## YNbN2 (R-3m, rhombohedral)
r2SCAN meta-GGA results
enthalpy of formation: -1.56 eV atom⁻¹

## K2PdAs2 (Cmcm, orthorhombic)
r2SCAN meta-GGA results
enthalpy of formation: -0.63 eV atom⁻¹